| compound | case | functional | ⁷⁵As NQCC [MHz] | spin density integrated over the atom's Voronoi cell [electrons] |
|---|---|---|---|---|
| gallium arsenide | Mn dopant on a Ga site, charge -1, spin 5/2, about Td symmetry, nucleus: As with 3 Ga at 2.42 Å and 1 Mn at 2.51 Å, 2.51 Å from the atom with the most spin, mean of 4 alike | DD-PBE0 on HSE06 geometries | -88.1 | 0.024 |